crystal	space group	theory	electronic contribution to the dielectric constant from r2SCAN
BaCu2SeTe	Pnma	r2SCAN meta-GGA	9.81
KGaAs2O7	P-1	r2SCAN meta-GGA	2.92